DFT results

Calculations on tetragonal Cd1 Sb2 Sn1 (I4̄2d) (+1.2% biaxial strain in the (100) plane) with PET-MAD-S 1.6+D3(BJ) (machine-learned potential) yield a cell volume per atom of 34.6 Å³ per atom.

Calculations on orthorhombic Al1 La2 Si1 (Pmc2₁) with HSE06 yield a D(E) averaged from about 0.2 eV below to about 0.2 eV above EF of 0.757 states/eV per atom.

With PBEsol, we obtain for monoclinic Al1 Li1 O8 Te2 (C2/m) a B0 of 38 GPa.

Experiment gives IrSbS (P213) a = 6.036 Å (pyrite type, 298 K, ordered) and a density of 10.5 g/cm³ (tolovkite). With r2SCAN, we obtain for tolovkite (IrSbS) (P2₁3) a lattice parameter a of 6.073 Å, a calculated density of 10.26 g/cm³ and an average nearest-neighbour interatomic distance of 2.484 Å.

Calculations on MoVS2Se2 (P-6m2) with rVV10 yield a softest optical mode frequency at q = 0 (negative if unstable) of 28.33 cm-1.

Calculations on Cs2KMoBrF5 (I4mm) with HSE06 yield a formation energy from the elements of -2.58 eV per atom.

With SOGGA, we obtain for monoclinic Ca1 F1 S1 (C2/m) (on the lattice of BaSF) a softest optical mode frequency at q = 0 (negative if unstable) of -60.41 cm-1.

Calculations on tetragonal Mg5 S4 Te1 (I4̄m2) (-1% biaxial strain in the (001) plane) with r2SCAN (remark: without LO-TO splitting) yield a highest-frequency Γ mode without LO–TO splitting of 397 cm-1.

With BEEF-vdW, we obtain for rhombohedral Ce1 Rb1 S2 (R3̄m) a softest optical mode frequency at q = 0 (negative if unstable) of 65.91 cm-1.

Calculations on orthorhombic Al3 Hf2 Ir3 Mg3 Ti1 (Imm2) with r2SCAN (remark: without LO-TO splitting) yield a highest-frequency Γ mode without LO–TO splitting of 390 cm-1.

Calculations on tetragonal Al2 Ga1 P2 Sb1 (I4̄m2) with PBEsol+D3 yield a B0 of 76 GPa.

Calculations on orthorhombic Ag1 Si1 Y2 (Amm2) with HSE03 (remark: without LO-TO splitting) yield a highest-frequency Γ mode without LO–TO splitting of 256 cm-1.

With DD-RSH-CAM+SOC, we obtain for orthorhombic bismuth metasilicate (Cmc2₁) (+1.2% shear strain between [001] and [010]) a calculated direct gap Eg,dir of 4.673 eV.

With PBEsol, we obtain for monoclinic Ag2 Se3 Si1 (P2₁/c) (on the lattice of Ag2SiS3) an average nearest-neighbour interatomic distance of 2.350 Å and an average distance from the Se site to the atoms in its nearest-neighbour shell of 2.271 Å.

Calculations on tetragonal Al1 Fe1 Mn2 (P4/mmm) (on the lattice of Mn2FeGa) with AM05 yield a magnetization M of 1.36 Bohr magnetons per atom.

With GFN1-xTB (tight binding), we obtain for laitakarite (Bi₄Se₃) (-1.5% uniaxial strain along [1-100]) (remark: without LO-TO splitting) a highest-frequency Γ mode without LO–TO splitting of 192 cm-1.